First-principles data

vdW-DF3-opt1 gives As4MgPb2Zn in #82 (uniaxial [100] strain of +2.4%) (remark: without LO-TO splitting) a highest optical phonon frequency at Γ of 295 cm⁻¹.
r²SCAN predicts that BeSe3TeZn3 in #25 (remark: without LO-TO splitting) has a highest optical phonon frequency at Γ of 487 cm⁻¹.
PBEsol gives As2La2O2PdZn in #115 (under biaxial strain of +2.4% in the (110) plane, other dimensions fixed) (remark: without LO-TO splitting) a highest optical phonon frequency at Γ of 415 cm⁻¹.
r2SCAN+D3(BJ) predicts that F2O6P2Ti in #164 ((0001) biaxial strain, ε = +0.75%) (remark: without LO-TO splitting) has a highest optical phonon frequency at Γ of 1160 cm⁻¹.